Calculated properties

1. Zr<sub>4</sub>Al<sub>3</sub> [P6/mmm, hexagonal], complex formed by O at an interstitial site and a Zr monovacancy, vacancy on the 2e Zr site: GGA-PBEsol (remark: not checked against measurements; a lower pair with a displaced host atom isn't counted) relative formation energy of O (most stable site = 0) under extreme Zr-rich conditions, at which a native defect forms at no energy cost 2.37 eV, relative formation energy of O (most stable site = 0) under extreme Al-rich conditions, at which a native defect forms at no energy cost 1.18 eV, relative formation energy of O (most stable site = 0) at chemical potentials midway between the two limits 1.78 eV